First-principles data

When MgPt₂Si₂ in C2/m is calculated with GGA-PBEsol, the density of states within about 0.2 eV of the Fermi level is 0.275 states/eV per atom, the shear modulus (Hill average) is 57.46 GPa, the Young's modulus (Hill average) is 152.5 GPa, the Poisson's ratio (Hill average) is 0.327, the longitudinal speed of sound in a polycrystal is 4.836 km/s and the transverse speed of sound in a polycrystal is 2.452 km/s.
When CaAgZn₂Al in Imm2 (cell parameters taken from SrAgZn₂Al) is calculated with HSE06 hybrid DFT, the density of states within about 0.2 eV of the Fermi level is 0.413 states/eV per atom.